First-principles data

A full inhibitor layer of aniline (bound by aniline → C6H6N* + H*, opening a bond of the surface) on methylated amorphous SiO2 (a model of SiOCH), with 2.8 Si-CH3 and 1.4 OH per nm² (1.45 nm² cell, 4.1 molecules per nm²) was studied in r2SCAN+rVV10 (remark: one patch of a glass that a learned potential made; sensitive to the site; the slab may have a lower form; this layer may not form), where its mean d(N-Si) of the bonds to the surface equals 1.73 angstrom, its mean Q$_{Bader}$ of a molecule's largest adsorbed fragment equals -0.79 e and its change in the cell's dipole moment from the uninhibited surface (positive if its positive end points outward) equals 0.13 e Å.